{"formula": "tetragonal ordered Hf₀.₈Zr₀.₂C (110) surface", "sg": "I4/mmm", "case": "film 9.2 angstroms in thickness", "xc": "HSE06", "workfunction [eV]": 4.12}